Simulation summary

| Compound | Symmetry | System | Theory | Remark | Result |
|---|---|---|---|---|---|
| the gas-phase dissociation InClBr2 → InBr2 + Cl | - | - | r2SCAN-D4//ωB97X-D3(BJ) | not checked against measurements | bond dissociation energy at 0 K 3.57 eV |
| amorphous In-Ga-Zn-O (In:Ga:Zn = 5:1:3) | - | H atom (neighbours In at 1.85 Å (which has 5 O), In at 2.05 Å (5 O); nearest O at 2.83 and 2.91 Å) at an O vacancy holding one H (charge +1; as H on metal; the missing O was bonded to 3 In and 1 Zn; nearest metals In at 2.0 Å, In at 2.4 Å, In at 2.5 Å, Zn at 2.9 Å and In at 3.4 Å) | HSE06 on r2SCAN geometries | such values missed their lab check, which had only other elements; a learned potential made the glass; the structure isn't a minimum in HSE06 | nuclear quadrupole coupling constant C_Q of ²H 0.060 MHz; η_Q 0.13 |
| parallel-aligned WS2 bilayer undergoing in-plane interlayer translation from AbA BcB to AbA CaC registry | - | ε_xx = ε_yy = -4%, atomic planes listed from the bottom, A/B/C for anions and a/b/c for cations | optB86b-vdW | the same calculation in r2SCAN+rVV10 missed its lab check; sensitive to the choice of valence shells | shear domain wall width (Frenkel-Kontorova model) 5.08 nm |
| GeSi3 | P-4m2 | silver incorporated on the germanium sublattice (AgGe), alloy with ordered site occupancies | r²SCAN | - | nearest-neighbour Ag–Si distance, charge state 0 2.44 Å; off-center displacement of Ag (charge state 0) 0.01 Å |
| Si–N bond cleavage by aqueous HF2⁻ in the silicon nitride cluster model Si(NHSiH3)(NH2)2-NH2 | - | 3 additional explicit water molecules, 1 M etchant, associative mechanism | PBE0-D3(BJ)/SMD//B3LYP-D4 | this method missed its lab check; ωB97M-V's Si-N barriers are far below those from measured etch rates | ΔG‡ at 25 °C (maximum rise in G from the reactants or any prior minimum) 33.9 kJ mol⁻¹; lg(k/s⁻¹) per bond from Eyring theory at 25 °C and c(etchant) = 1 mol/L 6.9 |
| the reactant complex of the gas-phase oxidative addition Ru(CO)4 + CH3OH → RuH(CH3O)(CO)4 | - | singlet | ωB97X-D3(BJ) | - | O–H distance (bond broken in the reaction) 0.96 Å; Mayer bond index of the O-H bond that the reaction cleaves 0.96; r(Ru–O) for the bond made in the reaction 2.38 Å; ruthenium-oxygen bond order from Mayer analysis for the bond that the reaction forms 0.21; r(Ru–H) for the bond made in the reaction 2.86 Å; ruthenium-hydrogen bond order from Mayer analysis for the bond that the reaction forms 0.00 |
| gas-phase reaction GeH2Br2 → GeHBr2 + H | - | - | PBE0-D3(BJ) | - | length of the Ge-H bond to the dissociating ligand before dissociation 1.521 Å; total WMBO to the leaving ligand 0.91; relaxed bond stiffness (inverse compliance) of the bond being cleaved 278 N/m; Q_Bader(L), L = leaving ligand, reactant geometry -0.29 e; electronic dissociation energy to unrelaxed fragments 333 kJ mol⁻¹ |
| electron-attachment-induced fragmentation of an isolated Zn(O2CH)2 molecule into isomerized Zn(O2CH)⁻ and O2CH | - | - | CCSD(T)//ωB97X-D3(BJ) | not checked against measurements | reaction threshold energy from thermochemistry at 0 K 2.91 eV |
| amorphous Ga2O3 | - | O atom (bonded to 3 Ga at 1.86 to 2.00 Å), no defects, quench #4 | r2SCAN with semicore states | such values missed their lab check; a learned potential made the glass | nuclear quadrupole coupling constant C_Q of ¹⁷O 5.20 MHz |
| gaseous SiBr4⁻ | - | doublet, anion of: silicon tetrabromide | ωB97X-D3(BJ) | - | zero-point energy E_ZP 0.107 eV; smallest harmonic wavenumber 56 1/cm; max. harmonic vib. freq. 409 1/cm |
| product-complex minimum on the gas-phase potential energy surface for the protolysis IrCl(CO)3 + CH3OH → Ir(CH3O)(CO)3 + HCl | - | spin singlet | r2SCAN-D4//ωB97X-D3(BJ) | not checked against measurements | 298 K enthalpy referenced to the isolated reactants 33.1 kJ mol⁻¹ |
| Cu2O | Pn-3m | interstitial Si | G0W0@r2SCAN + r2SCAN relaxation energies | a lower state may be missing; spin-orbit coupling matters here, and is left out; a charge may not be stable; the carriers probably lie mostly on the host's atoms; not converged with the cell's size; not checked against measurements | trap level E_t − E_v (+/2+) 0.01 eV; trap level E_t − E_v (0/+) 0.23 eV |
| 2×1-reconstructed (100) face of germanium with each row consisting of identically oriented OH–Ge–Ge–H dimers | - | band of the skeletal bend at Hf bonded to three N and O (mixed with the torsion of CH3 bonded to N; skeletal bend at N bonded to two C and Hf; one mode per cell) at the reacting site after the step O-H* + Hf(NMe2)4 → O-Hf(NMe2)3* + HNMe2, 1.3 nm² surface cell | rev-vdW-DF2 | not checked against measurements; the product may have lower forms | IR intensity per cell from the dynamic dipole normal to the surface 0.1 km/mol |
| hafnon (HfO4Si) | - | tin in an interstitial position (Sn_{i}), minimum-energy geometry along the jump path | HSE06 | a rival form or path lies close; not checked against measurements | relaxation volume ΔV_rel of the +4 charge state, Fermi energy at the valence band edge 19.2 Å^3; ΔV_rel (q = +4, E_F = E_C) 35.0 Å^3 |
| amorphous Al2O3 with 7.2 OH per nm² | - | reaction MoCl5 → MoCl4* + Cl* at a full inhibitor layer of acetic acid (bound by AcOH + OH* → C2H3O2* + H2O; 5.4 per nm²), less one molecule per cell,, 1.11 nm² cell | rev-vdW-DF2//r2SCAN+rVV10 | not checked against measurements; one patch of a glass that a learned potential made; the reference layer relaxed to a lower form; the slab has a lower form | energy of the adsorbed products relative to the separated reactants 1.44 eV |
| gaseous Sc(NH2)⁻ | - | doublet, anion of: amidoscandium | ωB97X-D3(BJ) | - | zero-point energy E_ZP 0.610 eV |
| gas-phase dissociation PH2(tBu)⁺ → PH(tBu)⁺ (rearranged) + H | - | - | ωB97M-V//ωB97X-D3(BJ) | not checked against measurements | reaction energy for dissociation at 0 K 1.57 eV |
| first transition state in the aqueous cleavage of the Si-N bond of Si(NH2)3-NHSiH3 (a cluster model of silicon nitride) by HF with HCl | - | 3 further explicit waters, etchant at 1 mol/L, its parts already together, associative path; at this point: Si-F forms | B3LYP-D4/C-PCM | - | internuclear distance of the scissile Si–N bond to the leaving group 1.681 Å; unsigned wavenumber of the imaginary mode 142 1/cm; r(Si–F, forming) 2.392 Å; angle θ between the incipient bond and the bond to the leaving group (LG) 79 degrees |
| amorphous In-Ga-Zn oxide (In:Ga:Zn = 1:3:6) | - | O atom (bonded to 1 Ga and 3 Zn; 3.16 Å from the defect) at an O vacancy (charge +2; the missing O was bonded to 1 Ga and 3 Zn; nearest metals Zn at 1.9 Å, Zn at 2.4 Å, Ga at 2.8 Å, Zn at 3.0 Å and Zn at 3.1 Å) | r²SCAN | such values missed their lab check; a learned potential made the glass | nuclear quadrupole coupling constant C_Q of ¹⁷O 1.59 MHz; η_Q 0.85 |
| the gas-phase ion-pair formation e⁻ + c-C4F6 → C4F5⁺ (SMILES F[C]1C(F)=C(F)C1(F)F) + F⁻ + e⁻ | - | parent molecule: hexafluorocyclobutene | B2GP-PLYP-D3(BJ)//ωB97X-D3(BJ) | not checked against measurements | reaction threshold energy from thermochemistry at 0 K 9.59 eV |
| amorphous In-Ga-Zn-O (In:Ga:Zn = 1:1:2) | - | O atom (bonded to 2 Ga and 1 Zn; 2.86 Å from the defect) at interstitial H (charge -1; as H on metal; nearest metals Ga at 1.6 Å, Ga at 2.4 Å, In at 2.4 Å, Zn at 2.5 Å and Zn at 3.2 Å) | HSE06 on r2SCAN geometries | such values missed their lab check; a learned potential made the glass; usually not the lowest form at this charge | nuclear quadrupole coupling constant C_Q of ¹⁷O 4.29 MHz |
| PSG with a 1:8 P:Si atomic ratio (modeled as Si32P4O74) | - | reaction P=O + HF → P(F)-OH of one molecule with one P=O bond, at one 1.46 Å bond picked as typical, with the attacked P bonded to 4 O, and the double bond's O to 1 P, at the transition state | r2SCAN+rVV10 | the glass is a bond-switching model | partial charge of the attacked phosphorus from Bader analysis 3.79 e; QTAIM charge of the double-bond oxygen atom -1.44 e; Bader effective charge of the F atom originating from the molecule -0.80 e; Bader charge of the transferred hydrogen 0.69 e |
| RuI3 adsorbate on Ru/Si-terminated RuSi(110) in the CsCl structure | - | - | optB88-vdW//rev-vdW-DF2 | the same calculation in rev-vdW-DF2 missed its lab check on binding energies | harmonic Gibbs free energy of adsorption at 10 Pa and 200 °C -3.65 eV; harmonic Gibbs free energy of adsorption at 10 Pa and 300 °C -3.34 eV; harmonic Gibbs free energy of adsorption at 10 Pa and 400 °C -3.03 eV |
| surface reaction CpH_ads → Cp_ads + H_ads on Mo3Si(110) with Si termination | - | - | r2SCAN+rVV10//rev-vdW-DF2 | not checked against measurements | ΔE_rxn (species adsorbed separately) 0.42 eV |